Computed values

We ran BEEF-vdW on AlLaSi<sub>2</sub> (P-3m1, no. 164) (remark: doubtful: it includes the strain energy of another functional's geometry) and found that its heat of formation is -0.50 eV/atom.